Simulation summary

DFT-PBEsol predicts that Nb2WMo2 [I4/mmm] has a bulk modulus B of 248 GPa.
DFT-HSE06 gives BaLa [P-6m2] a bulk modulus B of 15 GPa.
HISS gives ordered Mg0.25Cd0.25Hg0.5S [I-42m] a bulk modulus B of 64 GPa.
DFT-PBEsol gives AuInSn2 [P4mm] a bulk modulus B of 66 GPa.
DFT-PBEsol predicts that Sr2In2O2Te3 [C2/m] has a bulk modulus B of 40 GPa.
BEEF-vdW predicts that LiIrTe2 [R-3m] has a bulk modulus B of 45 GPa.
PET-OMat-S (machine-learned potential) predicts that LiZnP [P63mc] has a bulk modulus B of 57 GPa.
SevenNet-0 (machine-learned potential) predicts that ordered Cs0.25K0.75HS [R3m] has a bulk modulus B of 9 GPa.
SevenNet-l3i5 (machine-learned potential) gives ordered Hf0.5Zr1.5N [Amm2] a bulk modulus B of 168 GPa.
PET-OMat-S (machine-learned potential) predicts that SrZnGa [Imm2] has a bulk modulus B of 35 GPa.
DFT-PBEsol gives Na2CaO2 [P-3m1] a bulk modulus B of 66 GPa.
DFT-PBEsol predicts that HgBe4STe4 [R3m] has a bulk modulus B of 58 GPa.
MACE-MPA-0 (machine-learned potential) gives Ag3BiSe4 [C2/m] a bulk modulus B of 48 GPa.
MACE-MPA-0 (machine-learned potential) predicts that Y6InBiC2 [Fm-3m] has a bulk modulus B of 81 GPa.
MACE-MPA-0 (machine-learned potential) gives ordered ZnS0.75Te0.125Se0.125 [Pm] a bulk modulus B of 63 GPa.
PET-OMat-S (machine-learned potential) predicts that Zn2SiO4 [I-42m] has a bulk modulus B of 100 GPa.
DFT-PBEsol predicts that CsNa2As [Fm-3m] has a bulk modulus B of 21 GPa.
PET-OMat-S (machine-learned potential) predicts that ordered BaS0.8Se0.2 [C2/m] has a bulk modulus B of 40 GPa.
DFT-r2SCAN predicts that Nb3Rh [Pm-3n] has a bulk modulus B of 215 GPa.
DFT-PBEsol predicts that CaZn2GaSi [I-4m2] has a bulk modulus B of 70 GPa.
DFT-HSE06 gives Zr2BC [Amm2] a bulk modulus B of 205 GPa.
PET-OMAD-S (machine-learned potential) gives Zr3Sc2Zn [P4/mmm] a bulk modulus B of 73 GPa.
DFT-PBEsol gives La2Ir2Cu [Immm] a bulk modulus B of 119 GPa.
MEAM (force field) gives Mn3CoNi2 [Pmmm] (remark: not the ground state) a bulk modulus B of 168 GPa.
DFT-HSE06 gives NaHfS2 [R-3m] a bulk modulus B of 66 GPa.
PET-OMat-S+D3(BJ) (machine-learned potential) gives YAgSe2 [P-3m1] a bulk modulus B of 67 GPa.
DFT (LDA) gives ScGeSbSe4 [R3m] a bulk modulus B of 47 GPa.
PET-OMAD-S (machine-learned potential) gives Cs2AgIrCl6 [P-3m1] a bulk modulus B of 9 GPa.
PET-OMAD-S (machine-learned potential) gives RbKNaP [P6_3mc] a bulk modulus B of 16 GPa.
DFT-r2SCAN gives HfRuIrAl [F-43m] a bulk modulus B of 234 GPa.
DFT-PBEsol gives Al2SiTe [I-42d] a bulk modulus B of 57 GPa.
PET-OMAD-S (machine-learned potential) gives ordered In0.5Al1.5Ru [P4/mmm] (remark: doubtful: it relaxed to a cell whose proportions differ from the given one's by over 8%) a bulk modulus B of 101 GPa.